{"formula": "La13Ga2(023) slab", "sg": "P-1", "xc": "DFT (r2SCAN)", "work function [eV]": 3.0}
{"formula": "CeAu2Al2(112) slab", "sg": "P4/nmm", "xc": "DFT (r2SCAN)", "work function [eV]": 3.9}
{"formula": "Cu4Au5(100) slab", "sg": "I4/mmm", "xc": "DFT (r2SCAN)", "work function [eV]": 4.9}
{"formula": "Pt3Be2(10-11) slab", "sg": "P-3m1", "xc": "DFT (r2SCAN)", "work function [eV]": 5.2}
{"formula": "Fe8Ga", "sg": "R-3", "case": "(02-21) surface", "xc": "DFT (r2SCAN)", "work function [eV]": 4.0}
{"formula": "Fe2CoAl8(40-1) slab", "sg": "C2/m", "xc": "DFT (r2SCAN)", "work function [eV]": 4.0}
{"formula": "InAs(001) slab", "sg": "P4/nmm", "xc": "r2SCAN+rVV10", "work function [eV]": 5.5, "measured": "InAs (zincblende, F-43m): work function 4.55 eV"}
{"formula": "SbAs2TeSe2(0001) slab", "sg": "P-3m1", "xc": "r2SCAN+D4", "work function [eV]": 4.4}